Simulation summary

| compound | symmetry | system | theory | work function φ [eV] |
|---|---|---|---|---|
| (100)-oriented MoAlSb surface | I4mm | t_film = 8.6 Å | HSEsol | 4.47 |
| Sc6Au5Ga | Cmmm | (010) surface, 14.3 Å film | HISS | 3.84 |
| TaSe2 | - | S substituting for Se in a sheet, 1 in 24 | HISS | 5.82 |
| HfIn2 | - | (010) surface slab, ~14 Å thick | r²SCAN | 3.91 |
| Ba2PdGe | - | (11-20) surface slab, with a thickness of about 9 Å, orientation given in the ordered crystal's own axes | GGA-PBEsol | 2.69 |
| (110)-oriented MgPtPdAl surface | F-43m | t_film = 17.4 Å | r²SCAN+SOC | 4.46 |
| BaAgCuSb2 | - | (100) surface slab, film thickness ~7 Å, plane indexed on the ordered lattice, Au replacing the outermost Cu atoms | HSE | 4.13 |
| NbMo3S4Se4 | Cm | nanosheet, 1L | BEEF-vdW | 5.86 |
| PdAg4Sn | - | (100) surface slab, film thickness ~9 Å, plane indexed on the ordered lattice, Cu replacing the outermost Ag atoms | HSE | 4.67 |
| (100)-oriented NbZnGa surface | P4/nmm | t_film = 9.2 Å | WC | 4.42 |
| (010)-oriented NbPdSi surface | Pnma | t_film = 3.7 Å | rMS-RPBEl | 4.19 |
| scheelite-type potassium tetraoxoruthenate(VII) | - | (100) facet, t_film = 8.5 Å | GGA-PBEsol | 4.95 |